First-principles data

- β-Si$_{3}$N$_{4}$(0001) with 6.0 surface NH$_{2}$ and 6.0 surface NH species per square nanometre, reaction N-H* + Ti(NMe2)4 → N-Ti(NMe2)3* + HNMe2 (first ligand exchange), surface cell area 1.50 nm²: transition-state theory on HSE06-D3(BJ)//r2SCAN+rVV10 (remark: r2SCAN+rVV10 missed its lab check on barriers) log10 k (s⁻¹) for barrier crossing from the adsorbed state, 100 °C -2.6, log10 k (s⁻¹) for barrier crossing from the adsorbed state, 200 °C 0.7, log10 k (s⁻¹) for barrier crossing from the adsorbed state, 300 °C 2.8, log10 k (s⁻¹) for barrier crossing from the adsorbed state, 400 °C 4.3
- amorphous indium zinc oxide with an atomic In:Zn ratio of 1:3, O atom (bonded to 3 In and 1 Zn; 3.10 Å from the defect) at an O vacancy holding two H (charge +2; as one H on metal and a hydroxyl; the missing O was bonded to 1 In and 3 Zn; nearest metals Zn at 1.9 Å, Zn at 1.9 Å, In at 2.4 Å, Zn at 2.5 Å and Zn at 3.0 Å): LAK on r2SCAN geometries (remark: such values missed their lab check; a learned potential made the glass) ¹⁷O QCC (C_Q) -2.14 MHz
- an isolated pair of neutral Sc and Mo atoms, lowest electronic state found, head-on collision, by centre-of-mass energy: scalar-relativistic LDA (remark: not checked against measurements) classical turning point at 1 eV 1.581 Å, classical turning point at 3 eV 1.527 Å, classical turning point at 10 eV 1.409 Å, classical turning point at 30 eV 1.243 Å, classical turning point at 100 eV 1.014 Å, classical turning point at 300 eV 0.800 Å
- GaN in the layered hexagonal phase, with the layers constrained to be flat, lattice-matched in plane to wurtzite (0001), biaxially strained by +1%: r2SCAN+rVV10 Bader charge of Ga (average) 1.71 e, Bader charge of N (average) -1.71 e
- beta-Ga2O3 [C2/m], As on Ga's site, octahedral Ga site, neutral: GGA-PBEsol 5th to 6th shortest As–O interatomic distance 2.28 Å, bond-stretching force constant k between As and its 5th through 6th closest O atoms 0.5 eV/Å²
- adsorbed layer of Br atoms on Si-terminated tetragonal MoSi$_{2}$(112), 1.24 nm² surface supercell: RPBE//rev-vdW-DF2 (remark: not checked against measurements) E$_{f}$ per adsorbate at 0.8 nm⁻² (average, referenced to Br$_{2}$(g)) -1.78 eV, E$_{f}$ per adsorbate at 3.2 nm⁻² (average, referenced to Br$_{2}$(g)) -1.68 eV, E$_{f}$ per adsorbate at 4.8 nm⁻² (average, referenced to Br$_{2}$(g)) -1.60 eV
- HO$_{2}$⁻-mediated Ge–Ge bond oxidation of the Ge model cluster GeH(GeH$_{3}$)F–GeH$_{3}$ in water, explicit solvation by 3 extra waters, 1 molar etchant, oxidation in more than one elementary step: LC-ωPBE-D3(BJ)/SMD//B3LYP-D4 (remark: this method missed its lab check; the change with temperature is unreliable; ωB97M-V's barriers for Ge and SiGe are far above those from measured etch rates) per-bond log10 TST rate (rate in s⁻¹) for 1 M etchant at T = 80 °C -3.9
- bare Mo(110) slab, reaction [C5H7O2]* + MoOF4 → F* + [C5H7O2]MoOF3* at a full inhibitor layer of acetylacetone (enol) (bound by Hacac → C5H7O2* + ½ H2; 3.3 per nm²), 1.54 nm² surface unit cell: r2SCAN+rVV10 (remark: not checked against measurements; from a constrained structure, not a true saddle; the adsorbed precursor is ionized, so this holds only at about one per cell) surface reaction barrier starting from the adsorbed state 0.78 eV
- gas-phase ligand exchange Ti(N(CH3)2)4 + BH3 → TiH(N(CH3)2)3 + BH2N(CH3)2: ωB97X-D3(BJ) r_Ti–H (new bond in product 1) 1.73 Å, Mayer bond order (MBO) of the newly formed Ti–H bond in the first product 0.92, net atomic charge of Ti in the first product by Hirshfeld partitioning 0.43 e, length of the newly formed B–N bond in the second product 1.39 Å, BO_Mayer(B–N) of the new bond in product 2 1.45, Hirshfeld partial charge q(B) in the second product 0.10 e
- amorphous Al2O3 with 7.2 OH per nm², reaction Mo(CO)6 → Mo(CO)5* + CO at a full inhibitor layer of butylamine (bound by BuNH2 + OH* → C4H10N* + H2O; 3.6 per nm²), less one molecule per cell,, 1.11 nm² cell: ωB97M-V//r2SCAN+rVV10 (remark: not checked against measurements; one patch of a glass that a learned potential made; the separated products may be too high; the slab has a lower form) ΔE, separated reactants → separated products 0.57 eV
- the gas-phase dissociative electron attachment e⁻ + PO2(OH) → PO2⁻ + OH: r2SCAN-D4//ωB97X-D3(BJ) (remark: not checked against measurements) 0 K thermochemical threshold energy 1.23 eV
- one Ru atom on free-standing pristine monolayer 1H-WSe2, at 2% biaxial tension: HSE06+rVV10 on r2SCAN+rVV10 geometries (remark: not checked against measurements; a trap on the path costs more to leave) through-sheet diffusion barrier from where the atom lands 0.64 eV
- zinc-blende carborundum, interstitial Fe, each chemical potential set to the energy per atom of the pure element: rev-vdW-DF2 with HSE06 band edges (remark: a lower state may be missing; not checked against measurements) formation energy with the Fermi level at midgap 4.51 eV, most stable charge state with the Fermi level at midgap 2 e
- bare Ru(0001) slab, reaction Ru(tmm)(CO)3 → Ru(tmm)(CO)2* + CO* (Ru(tmm)(CO)3 = tricarbonyl(trimethylenemethane)ruthenium) at a full inhibitor layer of butanal (bound by butanal → C4H7O* + ½ H2; 3.8 per nm²), less one molecule per cell,, 1.57 nm² supercell, gas pressure 10 Pa: transition-state theory on optB88-vdW//r2SCAN+rVV10 (remark: not checked against measurements; from a constrained structure, not a true saddle; the inhibitors move aside, over an unknown barrier; the top may be a constrained point on the way into the layer; with estimated vibrations) log10 of the net rate per site in s⁻¹ at 150 °C, ignoring competing reactions -0.3, log10 of the net rate per site in s⁻¹ at 250 °C, ignoring competing reactions -0.5, log10 of the net rate per site in s⁻¹ at 350 °C, ignoring competing reactions -1.4
- reaction Ir(C2H4)2Cp(g) + 9/2 N2H4(g) → Ir(s) + 9 HCN(g) + 11 H2(g): RPBE//rev-vdW-DF2 (remark: this method missed its lab check, putting depositions too far uphill) ΔE$_{rxn}$ (electronic) 8.06 eV, Δ$_{r}$G at 200 °C, p$_{i}$ = 1 bar for every gas -4.46 eV, Δ$_{r}$G at 300 °C, p$_{i}$ = 1 bar for every gas -6.47 eV, Δ$_{r}$G at 400 °C, p$_{i}$ = 1 bar for every gas -8.50 eV
- AlN(10$\bar{1}$0) fully covered with Al–NH$_{2}$ and N–H groups (one adsorbate per top-layer Al or N), band of the scissor of NH2 bonded to Al (one mode per cell) at the reacting site after the step N-H* + SiMe3(NMe2) → N-SiMe3* + HNMe2, 0.9 nm² supercell: rev-vdW-DF2 (remark: not checked against measurements; the product may have lower forms) I$_{IR}$ per cell (E ⊥ surface) 4.6 km/mol
- Cl$_{2}$/Al(111), clean surface, coverage 0.91 per nm², reacted: split into 2 × Cl (on Al), 1 Cl-Cl bond opened: r2SCAN+rVV10 nonlocal correlation contribution to the adsorption energy (dispersion) -0.15 eV
- In$_{2}$O$_{3}$:Nb (Ia-3, [Nb] = 9.5×10²⁰ cm⁻³, 3.12% of In sites), charge-neutral periodic doping, site bonded to 6 oxygen atoms, cell fixed to the undoped r2SCAN lattice, dopant site symmetry 2, no spin-orbit interaction: TASK on r2SCAN geometries (remark: not checked against measurements; another form is close in energy, and other methods may prefer it; a negative gap means that bands overlap; its carriers are neither clearly free nor bound) calculated eigenvalue gap between occupied and empty bands of the doped system on the k-mesh used -0.277 eV
- OH-terminated α-cristobalite SiO$_{2}$(101) with 4.9 single Si-OH groups per nm², band of the O-H stretch of weakly hydrogen-bonded OH bonded to Si (the higher in wavenumber of 2 such; one mode per cell) at the reacting site before the step Hf-O-H* + HfCl4 → Hf-O-HfCl3* + HCl (earlier: HfCl4 binds at O-H and loses Cl as HCl, then H2O replaces the grafted group's Cl with OH, releasing HCl (three times)), 1.6 nm² supercell: r2SCAN+rVV10 (remark: such values missed their lab check in r2SCAN+rVV10; rough for a hydrogen-bonded group) Morse-corrected vibrational frequency 3554 cm^-1
- coincidence interface of C54 TiSi2(001) with Si-terminated 3C-SiC(111), surface meshes matched 3:7, azimuthal rotation 10.7°, epitaxial strains in SiC of 1.6% and 1%, Miller indices for a < b < c: r2SCAN+rVV10 (remark: the same calculation in r2SCAN missed its lab check; an idealized interface; its electronic or magnetic state is unsure) work of adhesion of the interface 3.23 J/m^2, ideal work of separation, with no transfer of interfacial atoms between the faces 3.27 J/m^2
- clean TiN(100) surface, reaction [C6H6N]* + Mo(NMe2)4 → NMe2* + [C6H6N]Mo(NMe2)3 (Mo(NMe2)4 = tetrakis(dimethylamido)molybdenum) at a full inhibitor layer of aniline (bound by aniline → C6H6N* + ½ H2; 4.5 per nm²), 1.78 nm² surface unit cell: rev-vdW-DF2//r2SCAN+rVV10 (remark: not checked against measurements; from a constrained structure, not a true saddle) saddle-point energy relative to the isolated reactants 3.99 eV
- substitutional F at the O site in a-InGaZnO with In:Ga:Zn = 1:2:1, O site, originally CN = 3 with r(O–Ga) = 1.84, 1.87 Å and r(O–Zn) = 2.33 Å, E$_{C}$ − E$_{F}$ = 0, w.r.t. ½F$_{2}$ and ½O$_{2}$: HSE06 (relaxed in HSE06) (remark: a learned potential made the glass; not checked against measurements; one site in one model) formation energy in charge state +1 -1.11 eV
- α-AlF3(01-12) at its fivefold site, reaction Al* + 3 F* + 2 PMe3(g) → Al vacancy + AlF3(PMe3)2(g) at a top Al atom (originally bonded to 5 F), 1.92 nm² cell: rev-vdW-DF2//r2SCAN+rVV10 (remark: not checked against measurements) total reaction energy per atom removed 2.69 eV
- reaction (Cp)* → CHCHCHCHCH* on Si-terminated TaSi2(10-12): harmonic transition-state theory on optB88-vdW//rev-vdW-DF2 (remark: the same calculation in rev-vdW-DF2 missed its lab check on barriers) base-10 logarithm of the forward reaction rate constant in s⁻¹ at 200 °C 1.6, base-10 logarithm of the forward reaction rate constant in s⁻¹ at 300 °C 3.5, base-10 logarithm of the forward reaction rate constant in s⁻¹ at 400 °C 4.8, 300 °C reverse rate constant, log10(k/s⁻¹) 2.0
- monoclinic (P21/c) Hf$_{0.5}$Zr$_{0.5}$O$_{2}$ with Y on 12.5% and Ce on 6.25% of cation sites and compensating vacancies on 3.12% of O sites, 0 GPa, Hf$_{13}$Zr$_{13}$Y$_{4}$Ce$_{2}$O$_{62}$ quasirandom supercell, single configuration: r2SCAN+rVV10 (remark: not checked against measurements; the monoclinic phase is strongly distorted) mean high-frequency relative permittivity 4.69
- diamond cubic Si [Fd-3m], interstitial vanadium (V, which isn't a vacancy), charge +2, spin 3/2, about Td symmetry: PBEsol on HSE06 geometries integrated spin density summed over all Si sites 1.32 electrons, integrated spin density summed over all V sites 1.68 electrons
- Ti$_{3}$AlC(001)/m-HfO$_{2}$(001)/Ti$_{3}$AlC(001) stack, model's 40 Hf atoms bonded to seven O in the monoclinic HfO2(001) in a stack: PBEsol on r2SCAN geometries (remark: atoms' shifts narrowly missed their lab check; one small model of the interface; the stack's own moments are left out; the shift's zero is unsure by a few tenths of an eV; the frozen core made Hf's shifts 21% too large in test molecules) mean initial-state Hf 4f chemical shift referenced to the average binding energy in monoclinic HfO$_{2}$(001) between 3 and 5.5 Å from the metal 0.11 eV, min ΔE$_{init}$(Hf 4f) relative to the mean binding energy 3–5.5 Å from the metal in monoclinic HfO$_{2}$(001) -0.07 eV, highest Hf 4f binding-energy shift in the initial-state approximation, referenced to the average 3–5.5 Å from the metal in monoclinic HfO$_{2}$(001) 0.32 eV
- C–Hf pair (neutral atoms, isolated), lowest unrestricted SCF solution located: scalar-relativistic r2SCAN expectation value of S² at a separation of 1.1 Å 2.00, expectation value of S² at a separation of 1.2 Å 0.68, expectation value of S² at a separation of 1.3 Å 2.01, expectation value of S² at a separation of 1.4 Å 2.01, expectation value of S² at a separation of 1.5 Å 2.01, expectation value of S² at a separation of 1.6 Å 2.01
- amorphous In-Ga-Zn oxide (In:Ga:Zn = 1:1:4), O atom (bonded to 1 In and 2 Zn at 1.90 to 2.10 Å), defect-free, quenched sample 1: r2SCAN with semicore states (remark: such values missed their lab check; a learned potential made the glass) ¹⁷O QCC (C_Q) 3.58 MHz
- isolated Ru adatom on W(110) with 25% Pd in the top layer: GGA-PBEsol (remark: not checked against measurements; the added element's arrangement is assumed) lowest hopping diffusion barrier 1.464 eV, activation energy for adatom exchange with a surface atom 1.646 eV
- reaction of [Ga(H$_{2}$O)$_{6}$]³⁺ with H$_{3}$SiO$_{4}$⁻ in water to give [Ga(H$_{3}$SiO$_{4}$)(H$_{2}$O)$_{5}$]²⁺ and H$_{2}$O, ligand, in any protonation state: silicate: DLPNO-CCSD(T)/CBS//B3LYP-D4 plus ωB97M-V/SMD solvation with no outer waters (remark: the same calculation in ωB97M-V/SMD missed its lab check; the method's mean absolute error on like measurements is 9.5 log units) log10 of the association constant at 25 °C 20.5
- InGaZnO$_{4}$ (indium gallium zinc oxide) [P2/m, No. 10], substitutional Se impurity at the O site, cation-ordered structure, O site coordinated by 1 Ga + 3 In, average distance 2.15 Å, total magnetic moment 0 μB for q = +6 and 1 μB for q = +5, metastable configuration for q = +6: HISS (remark: it has rearranged away from the named sites; the same atoms are lower as another defect; one charge is never the lowest (negative U); an unsure charge correction; one vibration describes it poorly; the carrier changes its orbital on the way; such barriers missed their lab check, and real ones can be far lower) E$_{b}$,p (classical, CC diagram, q = +5 before capture) 0.48 eV